Compound, Symmetry, Case, Method, Remark, Result
La2 Mn2 O3 Se2, I4/mmm, nonmagnetic calculation, DFT-PBEsol, -, density of states within about 0.2 eV of the Fermi level 0.850 states/eV per atom; energy relative to the ferromagnetic start 617.8 meV per Mn atom
Co1 Ge4 Ni1, R-3m, -, LAK, -, density of states within about 0.2 eV of the Fermi level 0.242 states/eV per atom
Co6 Ta1 Ti1, P4/mmm, "(100) biaxial strain, ε_∥ = +4.5%, ε_⊥ = 0", WC, -, density of states within about 0.2 eV of the Fermi level 1.113 states/eV per atom; spin polarisation near the Fermi level -83.43 %; largest spin moment on one atom 1.121 μB
B8 Cr1 Fe1, P2/m, -, DFT-PBEsol, -, density of states within about 0.2 eV of the Fermi level 0.202 states/eV per atom
FeCrO4, -, "sheet, +3% uniaxial strain in its plane, at right angles to a shortest lattice vector, other dimensions held", DFT-PBE, -, "density of states within about 0.2 eV of the Fermi level 0.989 states/eV per atom; spin polarisation near the Fermi level -22.29 %; largest spin moment on one atom 2.142 μB; energy relative to the unstrained cell 6.876 meV/atom; uniaxial stress, positive in tension 3.170 N/m"
lithium auride, R-3m, -, SCAN, -, density of states within about 0.2 eV of the Fermi level 0.283 states/eV per atom; mean Fermi velocity 10.32 10⁵ m/s
Ge2 Mo1 Si2 W1, P4mm, -, DFT-PBE, -, density of states within about 0.2 eV of the Fermi level 0.147 states/eV per atom
Au1 Cl6 Cs2 Mn1, P-3m1, -, DFT-PBEsol, -, density of states within about 0.2 eV of the Fermi level 0.551 states/eV per atom; spin polarisation near the Fermi level 71.89 %; largest spin moment on one atom 3.993 μB
Al3 O6 Ti1, R3, -, DFT (r2SCAN), -, density of states within about 0.2 eV of the Fermi level 0.431 states/eV per atom; spin polarisation near the Fermi level 100 %; largest spin moment on one atom 0.912 μB
Nb1 Pd1 Si5 W2, Cm, using the NbW2GeSi5 cell parameters, DFT (r2SCAN), -, density of states within about 0.2 eV of the Fermi level 0.446 states/eV per atom
V2O5, I4/mmm, -, DFT-PBEsol, -, density of states within about 0.2 eV of the Fermi level 0.322 states/eV per atom
Al1 Pd3, Pm-3m, using the Ni3Al cell parameters, vdW-DF, -, density of states within about 0.2 eV of the Fermi level 0.614 states/eV per atom; mean Fermi velocity 4.297 10⁵ m/s
CrTaTe4, P2/m, -2% uniaxial strain along [010], rev-vdW-DF2, -, "density of states within about 0.2 eV of the Fermi level 0.383 states/eV per atom; spin polarisation near the Fermi level -10.25 %; largest spin moment on one atom 2.644 μB; energy relative to the unstrained cell 2.046 meV/atom; uniaxial stress, positive in tension -1.376 GPa"
Cd3 S4 Sn1, Pm-3m, -, DFT (r2SCAN), -, density of states within about 0.2 eV of the Fermi level 0.138 states/eV per atom
BaHf3O6, P4/mmm, -, r²SCAN+rVV10, -, density of states within about 0.2 eV of the Fermi level 0.467 states/eV per atom
Ge2 Ni1 Pd2 Ru1, P-4m2, (001) plane strained biaxially by +0.5%, DFT-PBEsol, -, "density of states within about 0.2 eV of the Fermi level 0.762 states/eV per atom; energy relative to the unstrained cell 0.403 meV/atom; mean in-plane stress, positive in tension 0.956 GPa"
Si4 Ta1 V1 Zr2, Pmmm, under 2.5 GPa, DFT-PBEsol, -, density of states within about 0.2 eV of the Fermi level 0.477 states/eV per atom
ZnO, P4/nmm, -, PBEsol+D3(BJ), doubtful, density of states within about 0.2 eV of the Fermi level 0.058 states/eV per atom
Nb1 S4 Sb1, P3m1, -, PBE+D3(BJ), -, density of states within about 0.2 eV of the Fermi level 0.614 states/eV per atom
ZrNi4Zn, F-43m, -0.8% biaxial strain in the (110) plane, DFT-PBEsol, -, "density of states within about 0.2 eV of the Fermi level 0.607 states/eV per atom; energy relative to the unstrained cell 1.777 meV/atom; mean in-plane stress, positive in tension -2.671 GPa"
Cu1 Rh2, I4/mcm, (100) plane strained biaxially by +1.5%, DFT (LDA), -, density of states within about 0.2 eV of the Fermi level 1.805 states/eV per atom; spin polarisation near the Fermi level 1.76 %; largest spin moment on one atom 0.618 μB
CsCl-type MgLa, -, -, DFT (r2SCAN), -, density of states within about 0.2 eV of the Fermi level 1.012 states/eV per atom; mean Fermi velocity 3.493 10⁵ m/s
Pb2RuNbO6, P4/mmm, -1% biaxial strain in the (001) plane, DFT-PBE, -, "density of states within about 0.2 eV of the Fermi level 0.267 states/eV per atom; spin polarisation near the Fermi level -48.28 %; largest spin moment on one atom 0.835 μB; energy relative to the unstrained cell 3.360 meV/atom; mean in-plane stress, positive in tension -3.819 GPa"
SnCd2SeTe2, P-3m1, on the lattice of SnGe2SeTe2, DFT (LDA), -, density of states within about 0.2 eV of the Fermi level 0.178 states/eV per atom